[r²SCAN] face-centered cubic aluminum, Zr–vacancy pair, ground-state configuration along the migration path (remark: the same calculation in PBEsol missed its lab check): algebraically smallest eigenvalue of Pij, the elastic dipole tensor (positive if the crystal expands) = 1.9 eV, median of the three elastic dipole tensor eigenvalues (positive when the crystal tends to expand) = 3.4 eV, largest eigenvalue of the defect force-dipole tensor (positive when the defect expands the lattice) = 3.4 eV
[LAK on r2SCAN geometries] glassy InGaZnO4, Zn atom (bonded to 4 O; 3.83 Å from the defect) (the lower in coupling of 2 such) at an O vacancy holding two H (charge +2; as one H on metal and a hydroxyl; the missing O was bonded to 3 In and 1 Ga; nearest metals In at 2.1 Å, In at 2.2 Å, Ga at 2.3 Å, In at 2.4 Å and Ga at 3.4 Å) (remark: such values missed their lab check; a learned potential made the glass): ⁶⁷Zn quadrupole coupling constant (C_Q) = 23.0 MHz
[r2SCAN on r2SCAN+rVV10 geometries] a free-standing (101) film of 8 cation layers cut from polar orthorhombic (Pca21) HfO2, polar axis c, with 3 HF taken up on each face per 36 Å² cell (remark: not checked against measurements; it may have no barrier to the lower form; sensitive to the arrangement of H; only metastable): vacuum level difference between the polar faces (positive minus negative) = -2.07 eV
[HSE06 (partly with r2SCAN force constants) + T-matrix and Boltzmann transport] wurtzite aluminum nitride, B substitutional on N, orientationally averaged, 1×10²⁰ cm⁻³ defects in the +4 charge state, B displaced on relaxation into an interstitial–vacancy-like pair, without phonon–carrier scattering (remark: the same calculation in r2SCAN missed its lab check on dopants that give free carriers; the defect's scattering is probably a little low): κL (300 K, defect IFC perturbation only) = 120 W m-1 K-1
[r²SCAN] amorphous In-Ga-Zn oxide (In:Ga:Zn = 2:1:3), In atom (bonded to 5 O; 2.66 Å from the defect) at interstitial H (charge -1; as a hydroxyl; nearest metals Zn at 2.5 Å, Zn at 2.5 Å, Zn at 2.6 Å, In at 2.7 Å and In at 2.7 Å) (remark: such values missed their lab check, which had only other elements; a learned potential made the glass; metals trap two of the electrons, and in HSE06 such forms are almost never as stable as charge +1; includes a lasting rearrangement of the glass): indium-115 quadrupolar coupling C_Q = -312 MHz, electric field gradient asymmetry parameter = 0.37
[optB88-vdW//rev-vdW-DF2] reaction Al(CH3CH(CH2)CH3)2(acac)* → Al(CH3CH(CH2)CH3)(acac)* + CH3CH(CH2)CH3* on Al-terminated θ-CuAl2(001), acac: acetylacetonate (remark: this method puts whole depositions too far uphill): ΔrE for separately adsorbed species = -0.30 eV
[ωB97M-V//ωB97X-D3(BJ)] removal of one neutral hydrogen atom from GeHFCl⁺ in vacuum to leave GeFCl⁺ (remark: not checked against measurements): reaction energy for dissociation at 0 K = 3.32 eV
[HSE06 ΔSCF on r2SCAN geometries] amorphous In-Zn oxide (In:Zn = 1:3), In atom (with a share of the trapped electrons; neighbours O at 2.08, 2.16 and 2.20 Å; nearest metal Zn at 2.57 Å; 4.0 Å from the defect) at interstitial H (charge -1; as a hydroxyl; nearest metals Zn at 2.2 Å, Zn at 2.3 Å, Zn at 2.4 Å, Zn at 2.6 Å and In at 2.8 Å) (remark: not checked against measurements; a learned potential made the glass; it may ionize in a larger cell; metals trap two of the electrons, and in HSE06 such forms are almost never as stable as charge +1; without the cell's charged background, about 0.2 eV higher per unit of positive charge): In 3d XPS binding energy shift vs. the mean over In atoms in the defect-free film = -0.53 eV
[r²SCAN] B-tantalum(V) oxide (C2/c, monoclinic), Pb substitutional on Ta: Q_Bader(Pb), q = +1 = 2.27 e, Q_Bader(Pb), q = -1 = 2.30 e, Q_Bader(Pb), q = -3 = 1.51 e
[LAK on r2SCAN geometries] amorphous In-Ga-Zn-O (In:Ga:Zn = 5:1:6), Zn atom (neighbours O at 1.94, 1.95, 1.96 and 2.21 Å; H at 1.78 Å; nearest metal Zn at 2.96 Å; 1.78 Å from the defect) at interstitial H (charge 0; as H on metal; nearest metals Zn at 1.8 Å, Zn at 1.8 Å, In at 2.1 Å, Zn at 2.9 Å and In at 3.5 Å) (remark: a learned potential made the glass; the structure isn't a minimum in HSE06; this form is never the stable one in HSE06): integrated s spin density within the atom's PAW sphere = -0.006 electrons, α minus β p-electron population in the atom's PAW sphere = 0.002 electrons, l = 2 spin population in the atom's PAW augmentation sphere = 0.050 electrons
[HSE06] diamond cubic silicon, Hf interstitial defect, charge 0, spin 1, about C3v symmetry, nucleus: Si with 4 Si at 2.35 to 2.36 Å, 5.95 Å from the atom with the most spin, mean of 6 alike (remark: the ground state is unsure; sensitive to the k-mesh): spin-up minus spin-down electron count in the atom's Voronoi cell = 0.007 electrons, PAW-sphere s spin population of the atom = 0.001 electrons, net p-electron spin within the atom's projector augmented-wave sphere = 0.002 electrons
[rev-vdW-DF2//r2SCAN+rVV10] bare (110) face of molybdenum, reaction C7H5O* + H2 → benzaldehyde + H* at a full inhibitor layer of benzaldehyde (bound by benzaldehyde → C7H5O* + ½ H2; 2.0 per nm²), A = 1.54 nm² per cell (remark: r2SCAN+rVV10 missed its lab check on layers' densities and losses; a barrierless path may exist; the saddle covers only part of the step; the saddle may be that of another motion; the top comes before the co-reactant splits): surface reaction barrier starting from the adsorbed state = 0.21 eV, apparent barrier (transition state vs. separated reactants) = -0.02 eV, highest energy barrier from a minimum lying on the path itself = 0.83 eV
[harmonic transition-state theory on optB88-vdW//rev-vdW-DF2] CH3C(C)C(C)CH3(a) → CH3C(C)CCH3(a) + C(a) on the ruthenium (0001) surface (remark: the same calculation in rev-vdW-DF2 missed its lab check on barriers): log10 k_fwd (s⁻¹) at 200 °C = -0.4, log10 k_fwd (s⁻¹) at 300 °C = 2.0, log10 k_fwd (s⁻¹) at 400 °C = 3.7, log10 of the reverse rate constant in s⁻¹ at 300 °C, per site at unit coverages = 4.7
[HSE06 ΔSCF on r2SCAN+rVV10 geometries] a-Al2O3 functionalized with OH at 7.2 groups/nm², surface O atom (bonded to 3 Al; accepting an H bond from O; 3.0 Å below the adsorbate-free surface's top heavy atom) beside intact adsorbed SiF4, at a coverage of 0.90/nm² (remark: its lab check passed, but had no case like this; one small patch, and a learned potential made the glass; the surface is metastable, as it has a lower form; a bond of the surface opens): O 1s core ionization energy (relative to the vacuum level of the surface with no adsorbate, calibrated using one experimental peak) = 536.02 eV, O 1s core-level shift with respect to the substrate line = 0.03 eV
[ωB97M-V/SMD//B3LYP-D4 with 12 explicit outer waters] aqueous complexation reaction [Ge(OH)6]²⁻ + H3PO4 = [Ge(HPO4)(OH)4]²⁻ + 2 H2O, ligand, in any protonation state: phosphate (remark: not checked against measurements, and ωB97M-V/SMD's mean absolute error on binding constants is 1.8 log units): log K value for the reaction at 25 °C = 9.4, ΔrG⦵(25 °C) = -53.9 kJ mol⁻¹
[r2SCAN+rVV10//rev-vdW-DF2] dissociation of adsorbed CH3CH(CH2)NCH into adsorbed CH3CH(CH)NCH and H on the Al/Co-terminated CoAl(110) surface (remark: not checked against measurements; the slab's lower magnetic state isn't used): ΔrE for separately adsorbed species = 0.10 eV
[transition-state theory on RPBE//r2SCAN+rVV10] amorphous SiO2 with 4.1 OH per nm², etch step (*O)3Si(OH) + HF(g) → (*O)2SiF(OH) + *OH (HF breaking the Si-O back bond), at a site where one Si atom starts bonded to O at 1.60, O at 1.63, O at 1.64, O at 1.64 Å, 1.45 nm² cell (remark: r2SCAN+rVV10 missed its lab check on barriers; a higher saddle may lie on the way; one patch of a glass that a learned potential made; one site of one small amorphous model; the surface is metastable, as it has a lower form): log10 of the rate of passing over the activation barrier in s⁻¹ per available site, gas reactant at 1 Torr, 25 °C = -16.6, log10 of the rate of passing over the activation barrier in s⁻¹ per available site, gas reactant at 1 Torr, 250 °C = -8.5, log10 of the rate of passing over the activation barrier in s⁻¹ per available site, gas reactant at 1 Torr, 600 °C = -4.1, log10 k (k in s⁻¹) at 25 °C, starting from the adsorbed state = -10.4, log10 k (k in s⁻¹) at 250 °C, starting from the adsorbed state = -0.6
[r2SCAN with half a core hole] amorphous In-Ga-Zn-O (In:Ga:Zn = 1:3:2), O atom (neighbours Ga at 1.82 Å (which has 4 O), Zn at 2.03 Å (4 O), In at 2.13 Å (5 O), Zn at 2.37 Å (5 O)), lower-energy rearrangement of defect-free quenched sample 4, with a broadening of 1 eV, photon energies calibrated to the peak measured for ZnO (remark: such values missed their lab check; a learned potential made the glass): oxygen K-edge photoabsorption onset (defined by σ reaching 0.25 Mb) = 532.19 eV, O K-edge absorption centroid position in the 528–548 eV window = 538.75 eV, energy of the 1st of 2 peaks in the oxygen K-edge X-ray absorption spectrum = 534.3 eV, O K-edge photoabsorption peak location (no. 2 of 2) = 537.6 eV
[CCSD(T)//PBE0-D3(BJ)] the gas-phase reaction SiF3(NHiPr) → SiF3 + NHiPr (remark: not checked against measurements): BDE at 298 K = 476.6 kJ mol⁻¹
[ωB97M-V//ωB97X-D3(BJ)] gaseous TiS⁺, cation of: titanium monosulfide: spin multiplicity of the ground state = 2
[B2GP-PLYP-D3(BJ)//ωB97X-D3(BJ)] process SiF2I(g) + e⁻ → SiF2(g) + I⁺(g) + 2e⁻ (remark: not checked against measurements): thermochemical onset at 0 K = 11.46 eV
[r²SCAN] O vacancy in an W(110)/monoclinic HfO2(010)/W(110) stack, distance to the outermost electrode plane 4.4 Å, interface 2, in HfO2 (monoclinic), coordination 3 Hf, sheet density 9.4×10¹³ cm⁻² (remark: one site in one model; only metastable here; not checked against measurements): formation energy at the metal gate Fermi level, chemical potential from O2 molecules = 6.49 eV, E_scav(O), this site → interstitial in the electrode interior (negative = exothermic) = 6.77 eV, ΔE_seg of O from this site to the nearer interface (negative = favourable) = 2.06 eV
[collision-limit rate theory on PBE0-D3(BJ)//ωB97X-D3(BJ)] exchange reaction MoI4(g) + BH3(g) → MoHI3(g) + BH2I(g) (remark: not checked against measurements; no saddle was found, and the real rate may be far lower): base-10 logarithm of an upper limit to the limiting high-pressure rate constant k∞ in cm³ molecule⁻¹ s⁻¹ at 100 °C = -15.2, base-10 logarithm of an upper limit to the limiting high-pressure rate constant k∞ in cm³ molecule⁻¹ s⁻¹ at 200 °C = -13.4, base-10 logarithm of an upper limit to the limiting high-pressure rate constant k∞ in cm³ molecule⁻¹ s⁻¹ at 300 °C = -12.2, base-10 logarithm of an upper limit to the limiting high-pressure rate constant k∞ in cm³ molecule⁻¹ s⁻¹ at 400 °C = -11.4
[r2SCAN-D4//ωB97X-D3(BJ)] the gas-phase dissociative ionization e⁻ + Rh(CO)(PMe3) → Rh(PMe3) + CO⁺ + 2 e⁻ (remark: not checked against measurements): thermochemical onset at 0 K = 15.88 eV